Calculated properties

Compound  Space group  Theory  N(E) within ~0.2 eV of EF [states/eV per atom]
TaSi2C3  Imm2  rev-vdW-DF2  0.217